| Formula | Space group | Case | Method | Remark | Result |
|---|---|---|---|---|---|
| In$_{3}$Ag$_{2}$Co$_{2}$Sb$_{3}$ | P3m1, no. 156 | -1.2% uniaxial strain along [1-100] | MS-PBEl | - | density of electronic states g(E) within roughly 0.2 eV on either side of the Fermi level 0.503 states/eV per atom |
| Ca$_{2}$Cu$_{2}$ZnO$_{2}$S$_{2}$ | I4/mmm, no. 139 | +3% biaxial strain in the (100) plane, other dimensions held | r²SCAN | - | hole effective mass (harmonic mean over directions) 0.721 m_e; total energy per atom referenced to zero strain 15.19 meV/atom; average in-plane stress (tensile positive) 5.368 GPa |
| Ba$_{2}$SrBr$_{6}$ | P$\bar{6}$2m, no. 189 | - | r²SCAN | - | electron effective mass m* 0.54 m_e |
| Ti$_{2}$Al$_{3}$Co$_{3}$ | R$\bar{3}$m, no. 166 | - | PET-OMat-S (machine-learned potential) | - | bulk modulus K 139 GPa |
| Ca$_{2}$Li$_{5}$Al$_{2}$ | P4/mmm, no. 123 | - | optB88-vdW | - | computed bandgap 0.00 eV |
| CuSbS | Pmn2$_{1}$, no. 31 | on the lattice of CuSbSe | r²SCAN | - | computed bandgap 0.00 eV |
| MnCo$_{2}$Zn$_{3}$ | Cmmm, no. 65 | -0.5% biaxial strain in the (001) plane | MACE-MPA-0 (machine-learned potential) | - | V/N 12.7 Å^3/atom |
| cubic antiperovskite Sr$_{3}$SnO | - | - | WC | - | polycrystalline longitudinal sound velocity 4.507 km s⁻¹; transverse acoustic velocity v$_{T}$ in polycrystalline form 2.797 km s⁻¹; Debye temperature from elastic constants 308.5 K |
| MgCo6GaC2 | Fm-3m | no spin | r²SCAN | - | density of electronic states g(E) within roughly 0.2 eV on either side of the Fermi level 0.785 states/eV per atom; energy relative to the ferromagnetically initialized state 73.94 meV per Co atom |
| TlInTe | C2/m | - | PBEsol | - | E$_{f}$ -0.20 eV atom⁻¹ |
| FePt6Pd | P4/mmm | - | r²SCAN-L | - | magnetization M 0.60 μ_B/atom |
| ZnHgSeTe | P3m1, no. 156 | - | PBEsol | - | computed bandgap 0.00 eV |
| Pt5GeP | P4/mmm | - | r²SCAN+rVV10 | - | computed bandgap 0.00 eV |
| Ge$_{3}$Se$_{4}$ | C2/m, no. 12 | -0.8% biaxial strain in the (010) plane | PBEsol | - | density of electronic states g(E) within roughly 0.2 eV on either side of the Fermi level 0.346 states/eV per atom; total energy per atom referenced to zero strain 1.067 meV/atom; average in-plane stress (tensile positive) -0.758 GPa |
| C$_{2}$H$_{8}$ClNOGe | P$\bar{1}$, no. 2 | - | HSE06+D3 | - | V/N 11.4 Å^3/atom |
| Gd2CoAl4Si2 | I4/mmm | - | PET-OMat-S (machine-learned potential) | - | E$_{f}$ -0.63 eV atom⁻¹ |
| NaSc2BiO6 | R3 | - | r²SCAN | - | electron effective mass m* 0.73 m_e |
| SnH$_{4}$ | I$\bar{4}$3m, no. 217 | - | SCAN+rVV10 | - | electron effective mass m* 0.88 m_e |
| Ca2Ir3As4 | P4mm | +0.75% uniaxial strain along [001] | PBEsol | doubtful | density of electronic states g(E) within roughly 0.2 eV on either side of the Fermi level 0.410 states/eV per atom |
| K$_{2}$CdTiO$_{4}$ | I$\bar{4}$, no. 82 | - | PBEsol | - | bulk modulus K 44 GPa |
| Ga$_{3}$BP$_{4}$ | Amm2, no. 38 | - | LDA | - | E$_{f}$ -0.26 eV atom⁻¹ |
| HfVS$_{3}$Te | P3m1, no. 156 | - | r²SCAN | doubtful: it includes the strain energy of another functional's geometry | E$_{f}$ -1.28 eV atom⁻¹ |
| SrP | Fm$\bar{3}$m, no. 225 | - | MS-PBEl | doubtful: it includes the strain energy of another functional's geometry | E − E(C2/m) 263.7 meV/atom |
| Ag$_{2}$CdSiSe$_{2}$Te$_{2}$ | Fmm2, no. 42 | - | TM | doubtful: it includes the strain energy of another functional's geometry | E$_{f}$ -0.14 eV atom⁻¹ |